DFT results

crystal  case  method  remark  Bader charge of Al (ground state) [e]  Bader charge of Al (with the core hole, counting its charge) [e]
bare (0001) surface of α-Al2O3  surface Al atom (bonded to 5 O; 1.5 Å below the adsorbate-free surface's top heavy atom) beside intact adsorbed hexafluoroacetylacetone (enol), adsorbate coverage of 0.73 per nm²  r2SCAN on r2SCAN+rVV10 geometries  at best metastable, as a reacted form is lower; a bond of the surface opens  2.51  2.96